First-principles data

According to harmonic transition-state theory on r²SCAN+rVV10//rev-vdW-DF2, the elementary reaction Ru(acac)3(ads) → Ru(CH3C(O)CHC(CH2)O)(acac)2(ads) + H(ads) on the Ru(0001) surface (acac: acetylacetonate) (remark: the same calculation in rev-vdW-DF2 missed its lab check on barriers) has a common logarithm of the reaction probability per molecule striking the surface from the gas at 300 °C of 0.0.

At the one-shot HSE06 on r²SCAN+rVV10 orbitals and geometries level, a T-phase (P42/nmc) Hf0.5Zr0.5O2 (101) film with 6 layers of metal ions and vacuum on both sides (indexed on a 3.6 × 3.6 × 5.2 Å cell, Hf and Zr in alternate planes, bare, doped with 1 Sr for Hf and 1 O vacancy per 45 Å² cell, dopants in the middle layers) (remark: not checked against measurements; the doped film is only metastable; the k-mesh can miss a band edge) shows an IP (surface with the higher vacuum level) of 7.90 eV, an ionisation energy I measured to the lower of the slab's two vacuum levels of 7.73 eV, an electron affinity of the surface with the higher vacuum level of 2.62 eV, an electron affinity χ at the face with the lower vacuum level of 2.45 eV and a calculated bandgap energy (counting any surface states) of 5.28 eV.